First-principles data

DD-r2SCANH with spin-orbit coupling gives Sr2Mg3H10 (space group C2/m) a computed energy band gap of 5.0 eV.
HSE06+D3 gives CuMg2InS4 (space group I-42m) a computed energy band gap of 2.6 eV.